Computed values

Crystal	Space group	Case	Method	Remark	Result
wurtzite AlN alloyed with Ca and Zr at 8.33% and 8.33% of the cation sites, respectively	-	0% biaxially strained (0001) film, disorder represented by a single Al40Ca4Zr4N48 SQS, concerted polarization flip through the flat-layered hexagonal structure	GGA-PBEsol	not checked against measurements	polarization switching barrier 319.7 meV per formula unit; energy difference between the reversed and initial states at fixed dopant positions 14.4 meV per formula unit; Ps along c (ΔP/2) 121.0 μC cm⁻²
elementary step *CH3CH2OH → *CH2CH2OH + *H on Ru(0001) in the presence of 1.9 adsorbed MeCp per nm²	-	cell cross-section 1.59 nm^2	rev-vdW-DF2	-	breaking C-H bond distance at the TS 1.52 Å; absolute value of the transition-state imaginary frequency, frozen slab 961 cm⁻¹; total net Bader charge of the adsorbed species in the TS geometry -0.21 e; zero-point energy correction to the forward activation energy -0.16 eV
gaseous Pt(OOH)F5	-	-	PW6B95-D3(BJ)//ωB97X-D3(BJ)	the singlet is spin-contaminated, so the true gap may be twice this; a species has a lower, rearranged form; strong spin-orbit coupling is left out	singlet–triplet splitting E(S) − E(T) 1.8 kJ mol⁻¹
an extra Mg atom in amorphous Ta3N5	-	charge +2, mean over cells	r²SCAN	not checked against measurements; a learned potential made the glass	effective migration barrier over 10 Å, measured from the lowest site 3.29 eV
amorphous InGaZnO4 of low density (5.53 g/cm³)	-	O atom (bonded to 2 In and 1 Zn; 2.96 Å from the defect) at an O vacancy with one H 2.5 Å away (charge -1; as H on metal; the missing O was bonded to 4 In; the metals nearest to the vacant site are In at 1.9 Å, In at 2.0 Å, In at 2.5 Å, In at 2.7 Å and Ga at 3.6 Å)	r²SCAN	not checked against measurements; a learned potential made the glass; metals trap two of the electrons, and in HSE06 such forms are almost never as stable as charge +1; includes a lasting rearrangement of the glass; without the cell's charged background, about 0.2 eV higher per unit of positive charge; with the core hole its sign may differ	initial-state O 1s core-level shift (CLS) from the mean O binding energy in the defect-free film -0.53 eV; O 1s binding energy shift in the initial-state approximation, relative to the same atom without the defect -0.12 eV
the reaction SiHCl3* → SiHCl2* + Cl* on Ni/Si-terminated NiSi(111) precovered with 1.9 (EtCp) per nm²	-	1.54 nm² cell	r2SCAN+rVV10//rev-vdW-DF2	not checked against measurements	reaction energy with each species adsorbed separately -1.64 eV
h-boron nitride	-	O_N–O_N, at the measured lattice, charge -1, C1 symmetry, atom: the defect's O with the shorter distance to its nearest B, with 2 B as neighbours	r²SCAN	-	B–O–B bond angle 125 °
Mo-O scission by HOAc (aqueous, MoO3 modeled as the cluster MoO2(OH)-OMoO2OH)	-	microsolvated by 3 extra waters, 1 mol/L etchant, metal binds the entering ligand first	PBE0-D3(BJ)/SMD//B3LYP-D4	this method missed its lab check; includes the metal's uptake of water; the metal may hold too few waters; forms with a further bridge, which can be much lower, were left out	G_rel of the reactant complex (RC) at 25 °C, with the infinitely separated reactants set to zero 0.2 kJ mol⁻¹; Gibbs energy at 25 °C of the second transition state, where the molybdenum–oxygen bond forms, referenced to infinitely separated reactants 31.8 kJ mol⁻¹; relative Gibbs energy ΔG of INT2 (bond uncleaved, incoming non-water group bound to the metal, 25 °C, separated reactants as zero) 12.6 kJ mol⁻¹
3-atom palladium cluster supported on bare β-Si3N4(0001)	-	lowest-energy structure found, unreacted with the surface	rev-vdW-DF2	the same calculation in r2SCAN+rVV10 missed its lab check; the surface is metastable, as it has a lower form	average adatom–adatom binding energy per atom of the cluster, isolated-adatom reference (positive = attractive) 0.03 eV; energy to remove one atom from the cluster as an isolated adatom 0.04 eV; E_f/atom, referenced to the bulk metal -0.05 eV; binding energy per atom relative to free atoms (positive = bound) 4.08 eV
H diffusion along the Ru(0001)/N-terminated TiN(111) coincidence interface	-	coincidence-site match of 16:13 surface cells, θ = 13.9°, TiN strain 0.3%, 0.3%	GGA-PBEsol	the same calculation in r2SCAN missed its lab check; an idealized interface	segregation energy from the energetically most favorable site in bulk ruthenium (negative if exothermic) 0.01 eV
indium gallium oxide (amorphous, 1 In per 2 Ga)	-	O atom (bonded to 1 In and 3 Ga; 2.70 Å from the defect) at an O vacancy holding one H (charge -1; as H on metal; the missing O was bonded to 3 Ga; nearest metals Ga at 1.9 Å, Ga at 2.2 Å, Ga at 2.5 Å, Ga at 2.5 Å and Ga at 2.9 Å)	r²SCAN	such values missed their lab check; a learned potential made the glass; metals trap two of the electrons, and in HSE06 such forms are almost never as stable as charge +1; includes a lasting rearrangement of the glass	¹⁷O quadrupole coupling C_Q (eQV_zz/h) 3.70 MHz; quadrupole asymmetry parameter η 0.60
cubic Nb3Al (triniobium aluminide)	Pm-3n, #223	freestanding 1.09 nm thick membrane with (111) surface orientation, made, 15 atomic planes, both outermost planes Al, [1-21] transport at 300 K	PBEsol + non-self-consistent spin-orbit coupling on rescaled r2SCAN geometries	not checked against measurements	G_ball/W (ΔEF = -0.2 eV) 3.89 G₀/nm; G_ball/W (ΔEF = -0.1 eV) 3.62 G₀/nm; G_ball/W (ΔEF = +0.1 eV) 2.49 G₀/nm; G_ball/W (ΔEF = +0.2 eV) 2.49 G₀/nm
zinc-blende gallium phosphide	-	P_i, total magnetic moment 1 μB for q = 0 and 0 μB for q = -1	r²SCAN	other motions may carry the capture; such barriers missed their lab check, and real ones can be far lower	Marcus barrier height for electron trapping at the defect with charge 0 0.31 eV; hole capture barrier from Marcus theory (initial charge state -1) 0.49 eV
monoclinic hafnium oxide	P21/c, #14	W_Hf–Ba_Hf, charge-state-specific ground-state geometry	DD-r2SCAN	its two charges lie on unlike sites or axes; not checked against measurements	(0/−) level relative to the valence band maximum 3.78 eV; linear pressure coefficient of ε(0/-1) − E_VBM 29 meV/GPa; pressure coefficient of the (0/-1) transition level relative to the conduction band, as depth below the CBM -21 meV/GPa
ferroelectric t-PbZr0.5Ti0.5O3(001) (P4mm) between (001)-oriented gold plates with no voltage across them	-	16 cation planes thick, ending in (Zr,Ti)O2 below and PbO above, ordered alloy, fcc Au strained to fit the film, abrupt single-domain model, polarized toward the top interface	LDA on r2SCAN+rVV10 geometries	the same calculation in HSE06 missed its lab check; sensitive to the k-mesh	n-type Schottky barrier with polarisation pointing away from the interface 1.67 eV; electron Schottky barrier height with polarization pointing toward the interface 0.68 eV; depth of the valence-band maximum below the electrode Fermi level (P away from the interface) 0.69 eV; p-type Schottky barrier with polarisation pointing towards the interface 1.67 eV
gas-phase oxidative addition MoHCp(CO)2 + HCl → MoH2CpCl(CO)2	-	-	ωB97X-D3(BJ)	-	r(Cl···H) in the product (cleaved bond) 2.66 Å; Mayer bond order (MBO) of the cleaved Cl–H bond in the product 0.00; length of the newly formed Mo–Cl bond in the product 2.45 Å; Mayer's bond order for the new molybdenum-chlorine bond in the reaction product 0.88; length of the newly formed Mo–H bond in the product 1.70 Å; Mayer's bond order for the new molybdenum-hydrogen bond in the reaction product 0.74
orthorhombic TiSi2 (titanium disilicide)	Cmcm, #63	free-standing wire, 1.47 nm across and running along [100],, 42 atoms per unit cell, composition Ti14Si28	r²SCAN	this method missed its lab check on elements' work functions; magnetic here, unlike the bulk, perhaps spuriously	Φ 4.30 eV
first intermediate in Ta–O bond rupture by aqueous HF2⁻ attack on a TaO(OH)2–OTaO(OH)2 cluster representing Ta2O5	-	6 further explicit waters, etchant at 1 mol/L, a path on which the metal first binds the new group; at this point: with the bond whole and a new group other than water on the metal	B3LYP-D4/C-PCM	-	length of the Ta–O bond to the leaving group 1.932 Å; new-bond length d(Ta–F) 2.028 Å; angle of the new bond relative to the bond to the leaving group 86 °
an O vacancy near the interface of GeO2 on Ge(111)	-	3.6 Å into the amorphous GeO2 from interface 1, at a site bonded to 2 Ge	HISS	one site in one model; the same calculation in HSE06 missed its lab check	U_eff (q = -1) -0.41 eV
bare Co(0001)	-	surface Co atom (bonded to 9 Co, and to O of the adsorbate; 0.3 Å above the adsorbate-free surface's top heavy atom) beside intact adsorbed N2O, coverage 1.19 per nm²	PBEsol ΔSCF on r2SCAN+rVV10 geometries	at best metastable, as a reacted form is lower; about the mean of a spin-split line	EB(Co 2p3/2) − EB(substrate Co 2p3/2) -0.07 eV
indium gallium oxide (amorphous, 1 In per 1 Ga)	-	O atom (bonded to 3 In and 1 Ga; 3.75 Å from the defect) at an O vacancy with one H 3.4 Å away (charge -1; as H on metal; the missing O was bonded to 3 In and 1 Ga; the metals nearest to the vacant site are In at 1.5 Å, In at 2.0 Å, Ga at 2.2 Å, In at 3.3 Å and Ga at 3.6 Å)	r²SCAN	not checked against measurements; a learned potential made the glass; metals trap two of the electrons, and in HSE06 such forms are almost never as stable as charge +1; without the cell's charged background, about 0.2 eV higher per unit of positive charge; with the core hole its sign may differ	initial-state O 1s core-level shift (CLS) from the mean O binding energy in the defect-free film 0.20 eV; O 1s binding energy shift in the initial-state approximation, relative to the same atom without the defect -0.15 eV
intralayer H interstitial in free-standing monolayer 1T-PtS2	-	-	rev-vdW-DF2	the same atoms are lower as another defect; such values missed their lab check	(+/0) level relative to the valence band maximum -0.04 eV; (+/0) level's depth below the conduction band minimum 1.80 eV; defect level ε(+1/0) with respect to the vacuum level -6.60 eV; (0/−) level relative to the valence band maximum 1.33 eV; (0/−) level's depth below the conduction band minimum 0.43 eV; defect level ε(0/-1) with respect to the vacuum level -5.23 eV
amorphous In-Ga-Zn oxide (In:Ga:Zn = 3:2:1)	-	Ga atom (with a share of the trapped electrons; neighbours O at 1.88, 1.89 and 1.98 Å; nearest metal Ga at 2.60 Å; 1.68 Å from the defect) at an O vacancy (charge 0; the missing O was bonded to 1 In and 2 Ga; nearest metals Ga at 1.5 Å, Ga at 1.7 Å, In at 2.7 Å, Ga at 3.3 Å and Zn at 3.6 Å)	HSE06 ΔSCF on r2SCAN geometries	not checked against measurements; a learned potential made the glass	ΔBE(Ga 2p) relative to the Ga mean in the defect-free film -0.41 eV
wurtzite CdS (P63mc) with Al on 1.39% of the Cd sites (2.8×10²⁰ cm⁻³)	-	periodic array of neutral dopants, at the undoped r2SCAN+rVV10 lattice, no spin-orbit coupling	TASK on r2SCAN geometries	the same calculation in HSE06 missed its lab check	calculated doping-induced change in the separation of the host-like conduction and valence band edges -0.019 eV